DFT results

Q: What does r2SCAN meta-GGA give for Ca2Mn2C2N (C2/m)?
A: The dNN(Mn–N) is 1.83 Å, the dNN(Mn–C) is 1.93 Å and the dNN(Ca–N) is 2.42 Å.

Q: What does r2SCAN meta-GGA give for Sr₃LaNb₃O₁₂ (No. 146)?
A: The dNN(Nb–O) is 1.86 Å, the dNN(La–O) is 2.48 Å and the dNN(Sr–O) is 2.53 Å.

Q: What does r2SCAN meta-GGA give for La2CuNpS5 (Cmc21)?
A: The dNN(Cu–S) is 2.27 Å, the dNN(Np–S) is 2.74 Å and the dNN(La–S) is 2.93 Å.

Q: What does r2SCAN meta-GGA give for Cs₃Sr₂NpO₆ (No. 12)?
A: The dNN(Np–O) is 2.15 Å, the dNN(Sr–O) is 2.55 Å and the dNN(Cs–O) is 2.99 Å.

Q: What does r2SCAN meta-GGA give for Lu₁₁Y₅O₂₄ (No. 1)?
A: The dNN(Lu–O) is 2.19 Å and the dNN(Y–O) is 2.21 Å.

Q: What does r2SCAN+rVV10 give for SrSn4Se5 (Immm)?
A: The dNN(Sn–Se) is 3.00 Å and the dNN(Sr–Se) is 3.02 Å.

Task: estimate the r2SCAN+rVV10 result for FrMgAuS₂ (No. 67).
Answer: dNN(Au–S) 2.33 Å, dNN(Mg–S) 2.47 Å and dNN(Fr–S) 3.57 Å

Task: estimate the r2SCAN meta-GGA result for SrAuIn₄ (No. 51).
Answer: dNN(Au–In) 2.85 Å, shortest In–In distance 3.12 Å and dNN(Sr–Au) 3.15 Å

Task: estimate the r2SCAN+rVV10 result for RbPd₂Se₃ (No. 166).
Answer: dNN(Pd–Se) 2.45 Å and dNN(Rb–Pd) 3.42 Å

Q: What does r2SCAN meta-GGA give for Bi₂PdZrO₆ (No. 5)?
A: The dNN(Pd–O) is 2.01 Å, the dNN(Zr–O) is 2.07 Å and the dNN(Bi–O) is 2.21 Å.

Task: estimate the r2SCAN+rVV10 result for GaGe2Sb (I-42d).
Answer: dNN(Ga–Ge) 2.46 Å and dNN(Ge–Sb) 2.66 Å

Q: What does r2SCAN meta-GGA give for YHfIr₂ (No. 123)?
A: The dNN(Hf–Ir) is 2.78 Å and the dNN(Y–Ir) is 3.04 Å.